C5H9N9O2S (P-1); r2SCAN+rVV10; mean Bader basin volume V_Bader of C 8.5 Å³; mean Bader basin volume V_Bader of H 4.4 Å³; mean Bader basin volume V_Bader of O 15.2 Å³; mean Bader basin volume V_Bader of N 13.0 Å³; mean Bader basin volume V_Bader of S 15.5 Å³
C10H6N2S3 (P21); r2SCAN+rVV10; mean Bader basin volume V_Bader of C 10.2 Å³; mean Bader basin volume V_Bader of H 5.9 Å³; mean Bader basin volume V_Bader of N 14.0 Å³; mean Bader basin volume V_Bader of S 26.1 Å³
AuRhBr4 (C2/c); r2SCAN+rVV10; mean Bader basin volume V_Bader of Au 31.8 Å³; mean Bader basin volume V_Bader of Rh 14.6 Å³; mean Bader basin volume V_Bader of Br 31.5 Å³
BaMg9Ag2 (I4_1/amd); r2SCAN; mean Bader basin volume V_Bader of Ba 31.9 Å³; mean Bader basin volume V_Bader of Mg 15.5 Å³; mean Bader basin volume V_Bader of Ag 58.4 Å³
PuPd2GeSi (I4mm); r2SCAN; mean Bader basin volume V_Bader of Pu 20.7 Å³; mean Bader basin volume V_Bader of Pd 18.4 Å³; mean Bader basin volume V_Bader of Ge 17.6 Å³; mean Bader basin volume V_Bader of Si 14.5 Å³
RuIr5B4 (C2/m); r2SCAN; mean Bader basin volume V_Bader of Ru 12.8 Å³; mean Bader basin volume V_Bader of Ir 15.7 Å³; mean Bader basin volume V_Bader of B 6.1 Å³
La3As2O (Pnma); r2SCAN+rVV10; mean Bader basin volume V_Bader of La 23.0 Å³; mean Bader basin volume V_Bader of As 36.1 Å³; mean Bader basin volume V_Bader of O 13.8 Å³
La4Ir4Ge3 (C2/c); r2SCAN; mean Bader basin volume V_Bader of La 21.4 Å³; mean Bader basin volume V_Bader of Ir 24.5 Å³; mean Bader basin volume V_Bader of Ge 18.6 Å³
cobalt diperchlorate (Co(ClO4)2) (R-3); r2SCAN+rVV10; mean Bader basin volume V_Bader of Co 9.0 Å³; mean Bader basin volume V_Bader of Cl 5.4 Å³; mean Bader basin volume V_Bader of O 14.0 Å³
InTa4S8 (P6_3/mmc); r2SCAN; mean Bader basin volume V_Bader of In 32.3 Å³; mean Bader basin volume V_Bader of Ta 12.8 Å³; mean Bader basin volume V_Bader of S 25.2 Å³
La2NpN4 (Pbam); r2SCAN; mean Bader basin volume V_Bader of La 19.2 Å³; mean Bader basin volume V_Bader of Np 15.3 Å³; mean Bader basin volume V_Bader of N 14.6 Å³
Ta2WS6 (C2/m); r2SCAN+rVV10; mean Bader basin volume V_Bader of Ta 11.7 Å³; mean Bader basin volume V_Bader of W 13.6 Å³; mean Bader basin volume V_Bader of S 23.1 Å³
Sr10TiRu4O20 (I4/mmm); r2SCAN; mean Bader basin volume V_Bader of Sr 16.3 Å³; mean Bader basin volume V_Bader of Ti 6.7 Å³; mean Bader basin volume V_Bader of Ru 10.2 Å³; mean Bader basin volume V_Bader of O 13.4 Å³
ScPdIn2 (Cmcm); r2SCAN; mean Bader basin volume V_Bader of Sc 13.2 Å³; mean Bader basin volume V_Bader of Pd 23.1 Å³; mean Bader basin volume V_Bader of In 22.9 Å³
Na3Ba(O2)4 (I4/mmm); r2SCAN; mean Bader basin volume V_Bader of Na 8.4 Å³; mean Bader basin volume V_Bader of Ba 24.1 Å³; mean Bader basin volume V_Bader of O 14.9 Å³
BaY2Rh9 (R-3m); r2SCAN; mean Bader basin volume V_Bader of Ba 21.0 Å³; mean Bader basin volume V_Bader of Y 14.7 Å³; mean Bader basin volume V_Bader of Rh 18.0 Å³